Calculated properties

| compound | space group | case | functional | density of states N(E) averaged over approximately E_F ± 0.4 eV [states/eV per atom] |
|---|---|---|---|---|
| Mg₃Pd₂Ag₃ | P6̄2m, #189 | neutral Mg vacancy, periodic cell with 24 atoms | LDA | 0.322 |
| Hf₃Zr₃In | P6₃/m, #176 | Ti dopant on a Zr site, 1 in every 12 substituted | optB88-vdW | 1.079 |